Calculated properties

When Rh2ZnGe(110) surface [P4/mmm] (8.5 Å film) is calculated with HSEsol, the work function Φ is 4.8 eV.
When an I-on-Se substitution (site 3 of 7) in Mg2Cd4HgSe7 [R3m] (1 in 28) is calculated with DFT-r2SCAN, the lattice constant a is 4.325 Å, the unit cell dimension c is 74.31 Å, the average bond length at the dopant site (4 nearest neighbors) is 3.049 Å and the per-atom volume change ΔV/V_0 is 1.587 %.
When a neutral Bi interstitial in Ba4BiSe2 [I41/amd] (28-atom cell, from the pure elements) is calculated with r2SCAN+SOC, the energy of formation is -1.7 eV.
We ran DFT-HSE06 on a two-dimensional structure of WSnS4 [Pmmn] (3 layers) and found that its DOS within ~0.2 eV of E_F is 0.183 states/eV per atom.
When Mg2Hf2Ti(110) surface [I4/mmm] (8.5 Å film) is calculated with mBEEF, the theoretical E_g is 0.0 eV.
We ran DFT-HSE06 on Cd2STe [Pmc2_1] and found that its lattice constant a is 4.402 Å, its b is 7.610 Å, its unit cell dimension c is 7.187 Å, its mass density is 5.304 g cm⁻³, its ⟨d_NN⟩ is 2.630 Å and its minimum interatomic distance is 2.560 Å.
We ran HISS on In6Al7(10-11) surface [R-3m] (14.3 Å film) and found that its work function Φ is 4.2 eV.
We ran DFT-HSE06 on NbAuAl [I4mm] (remark: doubtful: it includes the strain energy of another functional's geometry) and found that its ΔE_f is -0.3 eV atom⁻¹.
When RuSbS [P2_1] is calculated with DFT-PBEsol, the theoretical E_g is 0.8 eV.
When a thin film exposing the (100) face of MgNi2Si2 (about 11 Å thick (on the ordered crystal's own axes), with In for the outermost Mg) is calculated with mBEEF, the work function Φ is 4.9 eV.
When Mg2ScZn(100) surface [I4/mmm] (9.0 Å film) is calculated with DFT (LDA), the DOS within ~0.2 eV of E_F is 0.666 states/eV per atom.
We ran HSE06+D3(BJ) on a neutral Se vacancy defect (site 2 of 2) in TiPt2S2Se4 [P-3m1] (36-atom cell, from the pure elements) (remark: doubtful: it includes the strain energy of another functional's geometry) and found that its energy of formation is 2.5 eV.
When Ba3CaTe4 [Cmmm] is calculated with DFT-PBEsol (remark: doubtful), the average electron effective mass is 0.36 m_e.
When Mg2Cd3STe4 [Cm] is calculated with PET-OMAD-S (machine-learned potential), the atomic volume is 31 Å3/atom.
We ran DFT-HSE06 on VPd2NiGe2(001) surface [P-4m2] (13.3 Å film) and found that its theoretical E_g is 0.0 eV.
When Mg3Cu8In [Cm] is calculated with DFT-HSE06, the DOS within ~0.4 eV of E_F is 0.329 states/eV per atom.
We ran DFT-r2SCAN on a neutral Hg vacancy defect in CdHgZn2Se4 [P1] (32-atom cell) (remark: doubtful: the moment doesn't fit the electron count, so bands are partly filled on this k-mesh) and found that its M_tot per cell is 0.502 Bohr magnetons and its highest spin magnetic moment among all atomic sites is 0.100 Bohr magnetons.
When an I-on-Br substitution (site 2 of 2) in Te2Br [Pnma] (1 in 16) is calculated with HSE06+D3(BJ), the theoretical largest eigenvalue gap in the neighborhood of the Fermi level is 0.674 eV and the theoretical occupied-unoccupied gap is 0.674 eV. In experiments on undoped Te2Br (phase not stated), the band gap is 0.6 eV (single crystal, electrical conductivity vs temperature).
When a neutral Al-on-Na antisite in NaAlH4 [I4_1/a] (60-atom cell) is calculated with DD-RSH-CAM, the theoretical largest eigenvalue gap in the neighborhood of the Fermi level is 4.474 eV and the theoretical occupied-unoccupied gap is 4.474 eV.
When HfTaNb(100) surface [I4mm] (8.4 Å film) is calculated with rVV10, the work function Φ is 3.8 eV.
When a Ca-on-Mg substitution in MgHg2Zn2Se5 [I-4m2] (1 in 5) is calculated with DFT-HSE06, the lattice constant a is 4.210 Å, the unit cell dimension c is 29.91 Å, the average bond length at the dopant site (4 nearest neighbors) is 2.799 Å and the per-atom volume change ΔV/V_0 is 1.211 %.
We ran DFT-r2SCAN on the (100) surface of BaAg2SiS2Te2 [C2] (17.8 Å film) and found that its ⟨d_NN⟩ is 2.500 Å, its separation of the film's two opposite outermost atomic planes is 18.07 Å and its minimum interatomic distance is 2.112 Å.
When a neutral native Zn interstitial in La6RhZn2 [P-62m] (27-atom cell, from the pure elements) is calculated with r2SCAN+SOC, the energy of formation is -0.6 eV.
We ran DFT-r2SCAN on LaRhGa [P4/nmm] and found that its lattice constant a is 4.334 Å and its unit cell dimension c is 7.190 Å.